Computed values

We ran mBEEF on the (010) surface of PtNi3 (space group C2/m) (7.8 Å film) and found that its WF is 4.4 eV.
When the (010) surface of Au3GeSb (space group P-1) (6.2 Å film) is calculated with DFT (r2SCAN), the WF is 4.6 eV.
We ran hybrid DFT (HSE06) on the (100) surface of SrCuMnGe2 (space group I-4m2) (6.3 Å film) and found that its WF is 3.6 eV.
We ran DFT (LDA) on the (11-20) surface of Bi2AsS (space group R-3m) (8.0 Å film) and found that its WF is 4.3 eV.
We ran DFT-PBEsol on the (100) surface plane of tetragonal AgBaBi (space group P4/nmm) (d_slab = 5.0 Å) and found that its WF is 2.8 eV.
When the (110) surface plane of orthorhombic BaHg2 (space group Imma) (d_slab = 10.8 Å) is calculated with WC, the WF is 1.6 eV.
We ran DFT (r2SCAN) on the (110) surface of BaMg3 (space group Fm-3m) (22.0 Å film) and found that its WF is 2.5 eV.
We ran BEEF-vdW on the (110) surface of Zr6C3O2 (space group C2/m) (14.1 Å film) and found that its WF is 3.5 eV.